Calculated properties

DFT (LDA) predicts that a neutral C vacancy (next to 2 C) in YC2 (space group C2/m) (24-atom cell) has a density of states within about 0.4 eV of the Fermi level of 0.185 states/eV per atom.
DFT (LDA) gives a Fe1 Ni1 Pt2(100) slab (space group I4̄m2, #119) (thickness t = 3.7 Å) (remark: doubtful: it includes the strain energy of another functional's geometry) a surface energy of 2.49 J/m2.
DFT (r2SCAN) predicts that a Hg2 O1 Rb4(010) slab (space group C2/m, #12) (thickness t = 10.7 Å) has a computed band gap of 0.00 eV.
HISS predicts that a slab model of the (110) surface of Ir1 Mg1 Sc2 (thickness ≈ 9 Å, indices referred to the ordered cell) has a density of states within about 0.2 eV of the Fermi level of 0.580 states/eV per atom.
DFT (PBEsol) gives Al5InP2As3Sb (space group Pmm2) (remark: doubtful) an electron effective mass of 0.32 m_e.
PET-OMat-S+D3(BJ) (machine-learned potential) gives Co1 Na2 O4 Sr1 (space group I4̄, #82) a bulk modulus of 72 GPa.
DFT (LDA) predicts that Ba2 Ga1 In1 O5 (space group Cm, #8) (remark: doubtful: it includes the strain energy of another functional's geometry) has an energy of mixing from Ba2In2O5 and Ba2Ga2O5 in the C2/m structure of 15.45 meV/atom.
HSE03 gives the (11-20) surface of Y4CuZn2Ga (space group R-3m) (9.9 Å film) a computed band gap of 0.00 eV.